{"compound": "cubic ZrC", "space_group": "Fm3̄m, cubic", "system": "anion-plane coherent twin interface on (111)", "method": "r2SCAN", "remark": "rough", "normal displacement across the fault (positive for expansion) [Å]": 0.22}
{"compound": "hexagonal GaP", "space_group": "P6₃mc, hexagonal", "system": "IDB*-type inversion domain boundary on the (101̄0) plane", "method": "r2SCAN", "normal displacement across the fault (positive for expansion) [Å]": 0.072}
{"compound": "Al", "space_group": "Fm-3m", "system": "extrinsic stacking fault on (111)", "method": "r2SCAN", "remark": "rough", "normal displacement across the fault (positive for expansion) [Å]": 0.04}
{"compound": "hexagonal GaN", "space_group": "P6₃mc, hexagonal", "system": "deformation-type intrinsic stacking fault (I2) on (0001), with 10×10²⁰ free electrons per cm³", "method": "r2SCAN", "normal displacement across the fault (positive for expansion) [Å]": 0.002}
{"compound": "InSb", "space_group": "F-43m", "system": "coherent twin boundary on (111), a rotation twin, under 3% compressive strain along the plane's normal, counting the work against that constant stress", "method": "r2SCAN", "normal displacement across the fault (positive for expansion) [Å]": 0.016, "electron potential-energy step across the fault, towards the cation face [eV]": 0.002}
{"compound": "intrinsic stacking fault (ISF) on the (111) plane of random zincblende Ga₀.₅Al₀.₅P", "system": "without segregation", "method": "r2SCAN", "rigid-body expansion along the fault-plane normal [Å]": 0.028}
{"compound": "intrinsic stacking fault (ISF) on the (111) plane of random zincblende ZnSe₀.₅S₀.₅", "system": "without segregation", "method": "r2SCAN", "rigid-body expansion along the fault-plane normal [Å]": 0.02}
{"compound": "Pt3Ti", "space_group": "Pm-3m", "system": "superlattice intrinsic stacking fault on (111), with a shift of 1/3[-1-12]", "method": "r2SCAN", "remark": "rough", "normal displacement across the fault (positive for expansion) [Å]": 0.01}
{"compound": "cubic ZnSe", "space_group": "F4̄3m, cubic", "system": "(111) intrinsic stacking fault, with 2×10²⁰ free holes per cm³", "method": "r2SCAN", "normal displacement across the fault (positive for expansion) [Å]": 0.031}
{"compound": "InP", "space_group": "P63mc", "system": "extrinsic stacking fault on (0001)", "method": "r2SCAN", "normal displacement across the fault (positive for expansion) [Å]": -0.026, "electron potential-energy step across the fault, towards the cation face [eV]": -0.041}
{"compound": "cubic BN", "space_group": "F4̄3m, cubic", "system": "(112) antiphase boundary, mean of two inequivalent boundaries", "method": "r2SCAN", "normal displacement across the fault (positive for expansion) [Å]": 0.054}
{"compound": "cubic AlP", "space_group": "F4̄3m, cubic", "system": "(112) antiphase boundary, after sliding sideways from the ideal structure, mean of two inequivalent boundaries", "method": "r2SCAN", "normal displacement across the fault (positive for expansion) [Å]": 0.082}